| compound | system | functional | remark | E$_{seg}$ relative to the film center (negative favors segregation) [eV per N] |
|---|---|---|---|---|
| vacuum-separated ZrO$_{2}$ (001) slab containing 6 cation layers and constructed from the monoclinic structure (space group P21/c) | 2×1 cell, bare, doped with 2 N for O and 1 O vacancy per 54 Å² cell, dopants in the second cation layer | r2SCAN on r2SCAN+rVV10 geometries | the same calculation in r2SCAN+rVV10 missed its lab check; includes a move of the O vacancy to the surface; the doped film is only metastable with the dopants in the middle | -0.282 |
| a free-standing (001) film of 6 cation layers cut from monoclinic (P21/c) HfO2 | 2×1 cell, bare, doped with 1 N for O and 1 F for O per 53 Å² cell, dopants in the second cation layer | PBEsol on r2SCAN+rVV10 geometries | the same calculation in r2SCAN+rVV10 missed its lab check | -0.033 |
| unsupported ultrathin film of rutile-phase TiO$_{2}$ (P42/mnm) consisting of 6 cation planes parallel to (110) | 2×1 cell, bare, doped with 1 N for O and 1 F for O per 38 Å² cell, dopants in the second cation layer | one-shot HSE06 on r2SCAN+rVV10 orbitals and geometries | the same calculation in r2SCAN+rVV10 missed its lab check | 0.056 |